At the RPBE//rev-vdW-DF2 level, the reaction Ru(C6H6)(tmm)* → Ru(CH2C(CH)CH2)(C6H6)* + H* on Ru(0001) precovered with 12.6 O per nm² (1.59 nm² cell, tmm: trimethylenemethane) (remark: the barrier may be too low, as DFT didn't follow the whole path; it binds differently on the clean surface; the clean surface's cell may differ in width; the top lies below the separated reactants or products) shows a change in transition-state energy from the clean surface, with both energies relative to the gas of 1.62 eV.
According to rev-vdW-DF2, cyclo[CCCHCHCHCH]_ad → CCHCHCHCHC_ad on the (110) surface of Mo (remark: not checked against measurements) has a reaction energy with each species adsorbed separately of -0.53 eV.
According to rev-vdW-DF2//r²SCAN+rVV10, SiPh(OMe)3 adsorbed on hydroxylated anatase TiO2(001), with 4.7 terminal OH per nm² (adsorbed as the whole molecule, 0.39 per square nanometre) (remark: not checked against measurements; the real surface's reconstruction is left out) has a ΔE<sub>ads</sub> (negative means binding) of -1.13 eV.
At the HISS + one-dimensional multiphonon theory with HSE06 coupling level, a native O interstitial in cubic In<sub>2</sub>O<sub>3</sub> (overall spin moment 1 μB when the defect charge is -1, 0 μB when it is -2) (remark: one charge is never the lowest (negative U); such values missed their lab check badly, and real capture can be far faster) shows a direct multiphonon electron capture cross-section at 300 K, charge state -1 of 4.3e-18 cm².